Q: What does LDA give for CrCl₆ (P-31m)?
A: The magnetic moment is 0.02 μB/atom.